Calculated properties

compound, space group, case, method, density of electronic states g(E) within roughly 0.2 eV on either side of the Fermi level [states/eV per atom]
RhPt2Cu4Ni, I4/mmm, under biaxial strain of -1.5% in the (001) plane, MN15-L, 1.129